Calculated properties

formula, space group, functional, remark, net magnetic moment [μB per atom]
Tl3CaHgTa3O14, "R-3m, no. 166", r²SCAN+rVV10, -, 0.00
Ba2Zr11ZnAl2Bi2, "I4/mmm, no. 139", DFT (r2SCAN), -, 0.00
Sn2(AsO4)(PO4)(OH)2·2H2O, "P1, no. 1", DFT (r2SCAN), -, 0.00
Ni9Pt7, "R-3m, no. 166", DFT (r2SCAN), -, 0.60
CdZn2Sn3N6, "P21, no. 4", r²SCAN+rVV10, -, 0.00
TaPt7, "P4/mmm, no. 123", DFT (r2SCAN), -, 0.00
SnBiSbTe, "R3m, no. 160", r²SCAN+rVV10, -, 0.00
Ga26BiAs27, "F-43m, no. 216", r²SCANh, -, 0.00
W2AlB2, Pmmn, DFT (r2SCAN), -, 0.00
La2MnN3, "Immm, no. 71", r²SCAN+rVV10, -, 0.00
ZnCoS2, "I-42d, no. 122", DFT (r2SCAN), -, 0.00
Au (gold), "Cmcm, no. 63", r²SCAN+D4, -, 0.00
NiAu7, Fm-3m, DFT (r2SCAN), -, 0.00
Cu3Ga3Si5P8S4, "I-4, no. 82", hybrid DFT (HSE06), -, 0.00
VRu3, "P63/mmc, no. 194", DFT (r2SCAN), -, 0.08
ErCu4Au, "F-43m, no. 216", DFT (r2SCAN), 4f moments left out, 0.00
SnNF, "P-3m1, no. 164", vdW-DF-cx, -, 0.00
Ag2FeS3, Cc, DFT (r2SCAN), -, 0.00
Hf3Ir2ZnSb4, "I-42d, no. 122", DFT (r2SCAN), -, 0.00
Pb3Ge2Se6, R-3c, DFT (r2SCAN), -, 0.00
LaTh3CN3, "Pm-3m, no. 221", hybrid DFT (HSE06), -, 0.00
GeSb2O6, "P312, no. 149", r²SCAN+D4, -, 0.00
KSr7V4O16TeI, "P1, no. 1", HSEsol, -, 0.00
RbB4CN3, "Cmcm, no. 63", DFT (r2SCAN), -, 0.00
TiAs2O5, "Pbcn, no. 60", hybrid DFT (HSE06), -, 0.00
Mg5Si3As6Te2, "I-43m, no. 217", hybrid DFT (HSE06), -, 0.00
SrB12O19, "Pmn21, no. 31", DFT (r2SCAN), -, 0.00
ReSeS, P-1, r²SCAN+rVV10, -, 0.00
PbSb2O6-type calcium metaantimonate, -, DFT (r2SCAN), -, 0.00
LaNiIn, "P-62m, no. 189", DFT (r2SCAN), -, 0.00
CuAl3, "P4/mmm, no. 123", DFT (r2SCAN), -, 0.00
rhombohedral samarium monoaluminate, -, DFT (r2SCAN), 4f moments left out, 0.00